Simulation summary

| Formula | System | Theory | Lowest Hirshfeld spin population on one I atom | Highest Hirshfeld spin population on one I atom |
|---|---|---|---|---|
| gaseous SiBrI3⁻ | doublet, anion of: bromotriiodosilane | ωB97X-D3(BJ) | 0.08 | 0.28 |